Calculated properties

According to PBE0-D3(BJ)//ωB97X-D3(BJ), the dissociative attachment process e + WClBr2 → Br⁻ + WClBr in the gas phase (remark: not checked against measurements; a ground state's spin is unsure) has a 0 K thermochemical threshold energy of 0.56 eV.
According to DFT-r2SCAN, substitutional Sb on the Si site at the 90° Shockley partial dislocation in Si (Fd-3m, #227) (Burgers vector 1/6⟨112⟩, line along ⟨110⟩, glide plane (111), core structure: glide set, with the single-period reconstruction, one defect per 15.4 Å of line) (remark: not checked against measurements) has a Fermi level above the bulk VBM at which the defect at the core changes between charge states +1 and 0 of 0.53 eV.
At the r2SCAN with semicore states level, a Zn atom (bonded to 4 O at 1.90 to 2.02 Å) in InGaZnO4 (amorphous, low density, 5.24 g/cm³) (defect-free, quenched sample 5) (remark: such values missed their lab check; a learned potential made the glass) shows a C_Q(⁶⁷Zn) of -18.0 MHz.
At the LAK on r2SCAN geometries level, a Zn atom (bonded to 5 O; 3.82 Å from the defect) at an O vacancy holding two H (charge +2; as one H on metal and a hydroxyl; the missing O was bonded to 3 In and 1 Ga; nearest metals Ga at 1.8 Å, In at 2.3 Å, In at 2.3 Å, In at 2.3 Å and In at 3.5 Å) in amorphous In-Ga-Zn oxide (In:Ga:Zn = 5:1:3) (remark: such values missed their lab check; a learned potential made the glass) shows a C_Q(⁶⁷Zn) of -6.8 MHz.
At the PBEsol ΔSCF on r2SCAN+rVV10 geometries level, a Si atom (in a molecule with no bond to the surface; bonded to N and 3 C; one of 2 alike) of intact adsorbed SiMe3(NHSiMe3) on a-SiO2 with OH coverage of 4.1 nm⁻² (coverage 0.69 per nm²) (remark: its lab check passed, but had no case like this; one small patch, and a learned potential made the glass; the surface is metastable, as it has a lower form) shows an E_B(Si 2p3/2) (adsorbate-free surface E_vac = 0, calibrated to one experimental line) of 105.70 eV and a ΔBE(Si 2p3/2) vs. the substrate peak of -2.89 eV.
According to a mean-field microkinetic model on r2SCAN+rVV10//rev-vdW-DF2 (worse than guessing on published processes), thermal ALD of Ni2Si on Ni-terminated δ-Ni2Si(100) (axes b < a < c) from Ni(tmeda)Cl2, then Si2H6 (doses: 10 Pa for 2 s then 100 Pa for 10 s, with 5 s purges, tmeda: tetramethylethylenediamine) (remark: this model missed its lab check; growth from the precursor alone may be false; the model has no sink for the precursor's carbon, so any that stays limits growth; some by-products' volatility is assumed; the precursor may be bound too weakly, as this method favours another spin; saturation is unsure, as dense layers rebuild the surface) has a lowest deposition temperature within the ALD window, scanned from 50 to 400 °C of 50 °C.
According to r2SCAN on r2SCAN+rVV10 geometries, a Mo atom (in F5Mo; bonded to 5 F, and to 2 O of the surface) of the adsorbed product of the step MoF6 → MoF5* + F* on clean (-111) face of HfO2 in the monoclinic phase (coverage 0.76 per nm²) (remark: the product may have lower forms; less sure, as electrons probably drifted into a level that the hole pulls down) has a Bader charge of Mo with the core hole (hole charge included) of 2.65 e and a screening electrons gained by the adsorbate with the core hole (Bader count, which overstates charge transfer) of 0.81.
At the ωB97M-V//ωB97X-D3(BJ) level, the gas-phase fragmentation of precursor ion HfCl2(NH2)⁺ to product ion HfCl2⁺ and neutral NH2 (remark: not checked against measurements) shows a fragmentation energy at 0 K of 5.00 eV.